Computed values

Calculations on interstitial nitrogen diffusion in HfB<sub>2</sub> (P6/mmm, #191) (in the fastest direction, within the (001) plane, under 1 bar of N2, as if the solution stayed dilute and no compound formed) with r2SCAN + harmonic transition-state theory (remark: not checked against measurements; a lower path may have been missed) yield a log₁₀ of the permeability Φ (atoms m⁻¹ s⁻¹) at 100 °C of -49.0, a log₁₀ of the permeability Φ (atoms m⁻¹ s⁻¹) at 400 °C of -19.4 and a log₁₀ of the permeability Φ (atoms m⁻¹ s⁻¹) at 800 °C of -5.5.
With r2SCAN + harmonic transition-state theory, we obtain for interstitial fluorine diffusion in TiC (Fm-3m, #225) (at rest F takes a site of C and pushes that atom out, under 1 bar of F2, as if the solution stayed dilute and no compound formed) (remark: not checked against measurements; one saddle of the network is mostly a move of host atoms, with an assumed prefactor; a lower path may have been missed; beyond the dilute limit, so only a formal value) a log₁₀ of the permeability Φ (atoms m⁻¹ s⁻¹) at 100 °C of -32.4, a log₁₀ of the permeability Φ (atoms m⁻¹ s⁻¹) at 400 °C of -9.2 and a log₁₀ of the permeability Φ (atoms m⁻¹ s⁻¹) at 800 °C of 1.6.
Calculations on interstitial chlorine diffusion in CoSi (P2<sub>1</sub>3, #198) (under 1 bar of Cl2, as if the solution stayed dilute and no compound formed) with RPBE + harmonic transition-state theory on rescaled r2SCAN geometries and vibrations (remark: not checked against measurements; the small cell strains the interstitial, raising its energy; the small cell strains the saddle, raising its energy; one saddle of the network is mostly a move of host atoms, with an assumed prefactor; an unconverged hop may be higher; a lower path may have been missed) yield a log₁₀ of the permeability Φ (atoms m⁻¹ s⁻¹) at 100 °C of -105.1, a log₁₀ of the permeability Φ (atoms m⁻¹ s⁻¹) at 400 °C of -50.9 and a log₁₀ of the permeability Φ (atoms m⁻¹ s⁻¹) at 800 °C of -25.8.
With r2SCAN + harmonic transition-state theory, we obtain for interstitial sulfur diffusion in Ta<sub>2</sub>N (P-31m, #162) (at rest S takes a site of N and pushes that atom out, in the fastest direction, within the (001) plane, under 1 bar of S2, as if the solution stayed dilute and no compound formed) (remark: not checked against measurements; the lowest interstitial has a host atom off its site, which may take a high barrier to reach; in the undisturbed crystal it would dissolve less, bind to vacancies more strongly and perhaps move faster; one saddle of the network is mostly a move of host atoms, with an assumed prefactor; reaching this path from the most stable site may cost more) a log₁₀ of the permeability Φ (atoms m⁻¹ s⁻¹) at 100 °C of -35.9, a log₁₀ of the permeability Φ (atoms m⁻¹ s⁻¹) at 400 °C of -12.3 and a log₁₀ of the permeability Φ (atoms m⁻¹ s⁻¹) at 800 °C of -1.3.